Computed values

LAK on r²SCAN geometries gives an O atom (bonded to 1 In, 2 Ga and 1 Zn; 2.83 Å from the defect) at an O vacancy (charge +2; the missing O was bonded to 1 In, 1 Ga and 2 Zn; nearest metals Zn at 2.2 Å, In at 2.5 Å, Ga at 2.7 Å, Zn at 3.0 Å and In at 3.5 Å) in amorphous InGaZnO4 (cooled at 3 K/ps) (remark: such values missed their lab check; a learned potential made the glass; includes a lasting rearrangement of the glass) a ¹⁷O quadrupolar coupling constant C_Q of 2.95 MHz.
rev-vdW-DF2 gives the splitting of surface-bound SiIN(C(CH3)(NCH3))(CH3) into surface-bound SiN(C(CH3)(NCH3))(CH3) and one iodine adatom on the NiSi(111) face terminated by both nickel and silicon (remark: this method missed its lab check; the surface itself rearranges) a barrier height from the adsorbed reactant to the transition state of 0.21 eV.
rev-vdW-DF2 predicts that CH2CH(ads) → CH2C(ads) + H(ads) on Al-terminated Al3Ti(110) has a length of the breaking C-H bond in the transition state of 1.73 Å, an imaginary frequency of the transition state (magnitude, rigid slab) of 378 cm-1, a net charge on the adsorbate at the saddle point (Bader partitioning) of -2.22 e and a ZPE correction to Ea,fwd of -0.15 eV.
DFT-r2SCAN predicts that substitutional F at the O site in a-InGaZnO with In:Ga:Zn = 1:1:2 (at an O site originally bonded to Ga at 1.79 Å, Ga at 1.85 Å, Zn at 1.94 Å) (remark: a learned potential made the glass; not checked against measurements; one site in one model; in a larger cell the conduction band may take its electrons) has a charge-state transition level (+1/-1) under the CBM of -0.92 eV.